Calculated properties

HSE06 hybrid DFT predicts that SrHfSb2O8 in P-3 (at the lattice parameters of SrHfP2O8) has a calculated Eg of 3.8 eV.
MACE-MPA-0 (machine-learned potential) predicts that Ca3RuO6 in C2/m has an isotropic shear modulus μ (Hill approximation) of 39.16 GPa, an E_Hill of 104.9 GPa, a Poisson's ratio (Voigt–Reuss–Hill average) of 0.339, a longitudinal sound velocity vl (polycrystalline) of 6.399 km/s, a transverse acoustic velocity vT in polycrystalline form of 3.157 km/s and an elastic-constant Debye temperature TD of 444.1 K.
DFT (PBEsol) predicts that MoMnFeZn in F-43m has a cell parameter a of 5.797 angstrom, a density of 9.279 g/cm³ and an average nearest-neighbor distance of 2.510 angstrom.
r2SCAN meta-GGA predicts that Ba3Bi2O7 in I4/mmm has a cell parameter a of 4.378 angstrom, a c-axis length of 22.18 angstrom, a density of 7.357 g/cm³, an average nearest-neighbor distance of 2.328 angstrom and a maximum first-shell bond length around barium of 3.096 angstrom.